Task: estimate the PBEsol result for ScInN2 (P3m1) (-3.6% axial strain along [0001] at fixed cross-section).
Answer: hole mass (harmonic mean over directions) 0.410 m_e

Task: estimate the r2SCAN result for MgTa5O12 (C2) (lattice parameters set to MgV5O12 values).
Answer: mean distance to the nearest neighbour 1.876 Å and mean distance from the Ta site to its first shell of neighbours 1.924 Å

Q: What does LDA give for Hf4N3 (C2/m) ((001) biaxial strain, ε = -3%)?
A: The density of states within about 0.2 eV of the Fermi level is 0.334 states/eV per atom.

Task: estimate the SevenNet-0 (machine-learned potential) result for Ba2RuZnO6 (I4/mmm) (lattice parameters set to Sr2RuZnO6 values).
Answer: shear modulus (Hill average) 67.74 GPa, Young's modulus (Hill average) 179.8 GPa, Poisson's ratio (Hill average) 0.327, longitudinal speed of sound in a polycrystal 6.118 km/s, transverse speed of sound in a polycrystal 3.101 km/s and elastic Debye temperature 444.0 K

Q: What does PET-OMAD-S (machine-learned potential) give for KInBa2Br6 (R3) (remark: without LO-TO splitting)?
A: The highest zone-center phonon is 130 cm-1.

Task: estimate the LDA result for K2BaTa2O7 (I4/mmm).
Answer: hole mass (harmonic mean over directions) 1.552 m_e, shear modulus (Hill average) 63.81 GPa, Young's modulus (Hill average) 163.3 GPa, elastic constant C11 324.8 GPa and elastic constant C12 63.85 GPa

Q: What does r2SCAN give for Na2AgBiS4 (P2)?
A: The formation energy is -0.6 eV/atom.

Task: estimate the r2SCAN result for 2H-CuAlO2 (P63/mmc) (+1.5% biaxial strain in the (10-10) plane, other dimensions held).
Answer: energy relative to the unstrained cell 6.970 meV/atom and mean in-plane stress, positive in tension 7.644 GPa

Task: estimate the M06-SX result for CsCl-type SrTe (at 3 GPa).
Answer: onset of strong absorption (10 per μm) 2.515 eV, reflectance at 589 nm 23.98 %, refractive index at 589 nm 2.919, extinction coefficient at 589 nm 0.029, refractive index at 193 nm 2.108 and extinction coefficient at 193 nm 2.376
Experiment gives SrTe (Fm-3m) at ambient pressure a refractive index of 2.408 (at 589 nm).

Q: What does PBEsol give for MgZrFeGe2 (C2/m)?
A: The lowest optical phonon at the zone centre (negative if imaginary) is 79.71 cm⁻¹.

Q: What does PET-MAD-S 1.6 (machine-learned potential) give for Ti3Mo4 (I4/mmm)?
A: The volume is 16 Å³/atom.

Q: What does r2SCAN give for CoAl5 (P4/mmm)?
A: The volume is 14 Å³/atom.

Task: estimate the r2SCAN result for Lu4ScAl5 (P4/mmm).
Answer: density 6.974 g/cm³, mean distance to the nearest neighbour 2.995 Å, lattice constant a 3.475 Å, lattice constant c 17.34 Å and mean distance from the Al site to its 12 nearest neighbours 3.154 Å

Task: estimate the PBEsol result for Co4GeSi (P4/mmm).
Answer: magnetic moment 0.2 μB/atom

Task: estimate the WC result for CrRh (Pmma) ([010]–[001] shear strain: +3.6%).
Answer: density of states within about 0.2 eV of the Fermi level 1.021 states/eV per atom and mean Fermi velocity 3.414 10⁵ m/s

Q: What does r2SCAN give for HfSnO4 (P-3m1) (remark: doubtful: the smearing may have much effect on the result)?
A: The hole mass (harmonic mean over directions) is 2.859 m_e.

Task: estimate the HSE06 result for U2RhCd8 (P4/mmm).
Answer: density of states within about 0.4 eV of the Fermi level 0.489 states/eV per atom

Q: What does vdW-DF give for Cs2CaSnO4 (P1) (remark: doubtful: it includes the strain energy of another functional's geometry)?
A: The energy relative to the P2/m order is 0.818 meV/atom.

Q: What does r2SCAN give for TaNb2W4Ru (R-3m)?
A: The calculated band gap is 0.0 eV.

Q: What does r2SCAN give for CdAlNO (Pmc21)?
A: The formation energy is -1.5 eV/atom.

Task: estimate the HSE06 result for Ag2ZnGeSe4 (I-42m) (remark: doubtful: it includes the strain energy of another functional's geometry).
Answer: formation energy -0.4 eV/atom

Task: estimate the rMS-RPBEl result for Pt5Ga3 (Pbam) (-3% axial strain along [001] at fixed cross-section).
Answer: density of states within about 0.4 eV of the Fermi level 0.277 states/eV per atom

Q: What does SevenNet-0 (machine-learned potential) give for ScRu2GeSi (I4mm)?
A: The formation energy is -0.7 eV/atom.

Q: What does PBEsol give for K2SnAs2 (Ibam) (+1.6% axial strain along [010] at fixed cross-section)?
A: The hole mass (harmonic mean over directions) is 1.287 m_e, the energy relative to the unstrained cell is 0.859 meV/atom and the uniaxial stress, positive in tension is 0.531 GPa.